Computed values

With LDA+U, we obtain for rutile FeF2 (space group P42/mnm) (on the lattice of MnF2) a total magnetic moment per atom of 0.00 Bohr magnetons per atom. As measured, FeF2 (amorphous) has a saturation moment per atom of 1.3 μB (film, approximate; saturated at high field, below 21 K, magnetization). With PBE+U, we obtain for CdMnTi$_2$O$_6$ (space group Pmc2$_1$, orthorhombic) a total magnetic moment per atom of 0.00 Bohr magnetons per atom. Calculations on L12 Fe3Pd (space group Pm-3m) (at 3 GPa) with PW91 yield a total magnetic moment per atom of 2.10 Bohr magnetons per atom. Calculations on AgNiNbO$_4$ (space group P4$_3$22, tetragonal) with r²SCAN yield a total magnetic moment per atom of 0.29 Bohr magnetons per atom. With PBE, we obtain for Fe$_3$SnSi (space group R3m, rhombohedral) a total magnetic moment per atom of 1.09 Bohr magnetons per atom. Calculations on Cr2PtSe2Te4 (space group P3m1) (+1.5% biaxial strain in the (0001) plane) with rev-vdW-DF2 yield a total magnetic moment per atom of 0.58 Bohr magnetons per atom. Calculations on MnFe3 (space group R-3m) (+1% biaxial strain in the (11-20) plane) with AM05 yield a total magnetic moment per atom of 1.84 Bohr magnetons per atom. With PBEsol, we obtain for ZrTiCu$_2$ (space group P4mm, tetragonal) (-0.5% (001) biaxial strain) (remark: doubtful) a total magnetic moment per atom of 0.20 Bohr magnetons per atom. Calculations on RuFe2Pd (space group P4/mmm) (+1.5% biaxial strain in the (100) plane) with PBEsol (remark: not the ground state) yield a total magnetic moment per atom of 1.70 Bohr magnetons per atom. With LDA, we obtain for HfVSe$_4$ (space group P4/mmm, tetragonal) a total magnetic moment per atom of 0.32 Bohr magnetons per atom. Calculations on CuFeC$_2$O$_6$ (space group R-3, rhombohedral) with AM05+U yield a total magnetic moment per atom of 0.50 Bohr magnetons per atom. Calculations on Sr$_2$RuNbO$_6$ (space group I4/m, tetragonal) (under biaxial strain of +1.5% in the (001) plane, other dimensions fixed) with r²SCAN yield a total magnetic moment per atom of 0.10 Bohr magnetons per atom.